## F-43m SiGe host with boron incorporated at 3.12% of the germanium lattice positions (7.3×10²⁰ cm⁻³), non-SOC calculation, ordered alloy host at its undoped r2SCAN lattice constants, periodic neutral impurity array
TASK on r²SCAN geometries results
remark: not checked against measurements
EV − EF (undoped host with the same number of holes in jellium): 0.329 eV

## aluminum-doped 4H-SiC (P6_3mc) containing 3.0×10²¹ cm⁻³ of substitutional Al_Si (6.25% of that sublattice), r2SCAN cell dimensions of the dopant-free crystal, periodic neutral dopants, h site 4-fold coordinated by C, local point group 3m, spin-orbit effects excluded
LAK on r²SCAN geometries results
remark: not checked against measurements; another form is close in energy, and other methods may prefer it; the Fermi level is uncertain
Fermi level position below the valence band maximum: 0.268 eV
EC − EF: 3.182 eV

## F-43m SiGe host with thallium incorporated at 3.12% of the silicon lattice positions (7.3×10²⁰ cm⁻³), non-SOC calculation, ordered alloy host at its undoped r2SCAN lattice constants, periodic neutral impurity array
HSE06 on r²SCAN geometries results
remark: not checked against measurements
Fermi level position below the valence band maximum: 0.262 eV
EC − EF: 1.168 eV

## 2H-WS₂ (P63/mmc) substitutionally doped with tantalum to 5.7×10²⁰ cm⁻³ (3.12% of the tungsten sites), bulk layered material, ordered neutral dopants, lattice constants fixed at pristine r2SCAN+rVV10 values, SOC neglected
LAK on r²SCAN+rVV10 geometries results
remark: not checked against measurements
Fermi level position below the valence band maximum: 0.335 eV
EC − EF: 1.487 eV

## 2H-WS₂ (P63/mmc) substitutionally doped with vanadium to 3.7×10²⁰ cm⁻³ (2% of the tungsten sites), bulk layered material, ordered neutral dopants, lattice constants fixed at pristine r2SCAN+rVV10 values, SOC neglected
LAK on r²SCAN+rVV10 geometries results
remark: not checked against measurements
hole Fermi energy Ev − EF of the undoped host at equal hole density in the rigid-band approximation: 0.277 eV
N(EF) of the undoped host with rigid bands at the same hole concentration: 2.1e+21 per eV per cm³

## Si₃Ge (P-4m2) containing 1.5×10²¹ In atoms/cm³ in place of 12.5% of the Ge atoms, non-SOC calculation, ordered alloy host at its undoped r2SCAN lattice constants, periodic neutral impurity array
LAK on r²SCAN geometries results
remark: not checked against measurements
hole Fermi energy Ev − EF of the undoped host at equal hole density in the rigid-band approximation: 0.422 eV
N(EF) of the undoped host with rigid bands at the same hole concentration: 6e+21 per eV per cm³

## Ge (Fd-3m) with Al on 1.85% of the Ge sites (8.1×10²⁰ cm⁻³), periodic array of neutral dopants, at the undoped r2SCAN lattice, no spin-orbit coupling, conduction band edge taken at L
LAK on r²SCAN geometries results
remark: not checked against measurements
hole Fermi energy Ev − EF of the undoped host at equal hole density in the rigid-band approximation: 0.358 eV
N(EF) of the undoped host with rigid bands at the same hole concentration: 3.8e+21 per eV per cm³

## 2H-WS₂ (P63/mmc) substitutionally doped with vanadium to 7.7×10²⁰ cm⁻³ (4.17% of the tungsten sites), bulk layered material, ordered neutral dopants, lattice constants fixed at pristine r2SCAN+rVV10 values, SOC neglected
TASK on r²SCAN+rVV10 geometries results
remark: not checked against measurements
hole Fermi energy Ev − EF of the undoped host at equal hole density in the rigid-band approximation: 0.441 eV
N(EF) of the undoped host with rigid bands at the same hole concentration: 3e+21 per eV per cm³

## 2H-WSe2 (P63/mmc) with As on 1% of the Se sites (3.2×10²⁰ cm⁻³), bulk layered crystal, periodic array of neutral dopants, at the undoped r2SCAN+rVV10 lattice, no spin-orbit coupling
TASK on r²SCAN+rVV10 geometries results
remark: not checked against measurements; the sampled k-points may miss some valleys
Fermi level position below the valence band maximum: 0.185 eV
EC − EF: 1.545 eV

## crystalline silicon (Fd-3m) with 2.3×10²⁰ cm⁻³ of aluminum impurities occupying 0.463% of the lattice sites, neutral dopants arranged periodically, fixed undoped r2SCAN cell, without spin-orbit interaction
r2SCAN results
remark: not checked against measurements
EV − EF (undoped host with the same number of holes in jellium): 0.118 eV

## Ga-substituted Ge (Fd-3m, dopant site fraction 3.12%, dopant density 1.4×10²¹ cm⁻³), periodically doped with neutral impurities, r2SCAN cell parameters from before doping, excluding SOC, CB edge read at the L point
TASK on r²SCAN geometries results
remark: not checked against measurements
EV − EF (undoped host with the same number of holes in jellium): 0.540 eV

## Si₃Ge (P-4m2) containing 1.5×10²¹ Ga atoms/cm³ in place of 4.17% of the Si atoms, ordered alloy, periodic array of neutral dopants, site beside 2 Si and 2 Ge, at the undoped r2SCAN lattice, site symmetry mm2, no spin-orbit coupling
r2SCAN results
remark: not checked against measurements; another form is close in energy, and other methods may prefer it
Fermi level position below the valence band maximum: 0.402 eV
EC − EF: 0.863 eV